Compound, Symmetry, System, expt., Method, Remark, Theoretical E_gap [eV]
BiPbCsBr6, P21/m, -, -, r²SCAN+rVV10, -, 2.98
layered perovskite TiLaLiO4, -, -, -, hybrid DFT (HSE06), -, 4.05
IrAgRb2F6, Fm-3m, -, -, DFT (r2SCAN), -, 2.12
TcP3, P21/m, -, -, hybrid DFT (HSE06), -, 0.00
SnPbS2, Pmc21, -, SnPbS2 (Pnma): optical gap 1.05 eV, HSEsol, -, 1.04
Ba2Tl2O5, Pnma, -, -, DD-r²SCANH with spin-orbit coupling, -, 1.65
IrB, P-6m2, -, -, DFT-PBE, -, 0.00
GaCsF3, Fm-3m, -, -, r²SCAN+rVV10, -, 4.67
CrMgO4, Cmcm, -, -, DFT-PBE, -, 2.32
GaTlSe2, I4/mcm, -, GaTlSe2 (C2/c): band gap 1.93 eV, HSEsol, -, 0.79
Ho2S3, R-3c, -, "Ho2S3 (monoclinic, P21/m): band gap 2.58 eV", hybrid DFT (HSE06), 4f levels left out, 3.36
Bi2Tl8O7, P2, -, -, DFT (r2SCAN), -, 0.93
TlKH4, I41/a, start: HSE06, -, GW (G₀W₀@HSE06), -, 5.51
IrScS3, R-3, -, -, DFT (r2SCAN), -, 0.90
TlKBr2, P4/mmm, -, -, DD-r²SCANH with spin-orbit coupling, -, 3.86
TiBi2O4Cl2, I4/mmm, -, -, HSE06+D3, -, 0.00